Calculated properties

We ran r2SCAN+SOC on C12H9BrN2O (P-1, no. 2) and found that its valence spin splitting is 0.00 meV, its valence spin splitting coefficient α is 0.00 eV Å, its conduction spin splitting is 0.00 meV and its conduction spin splitting coefficient α is 0.00 eV Å.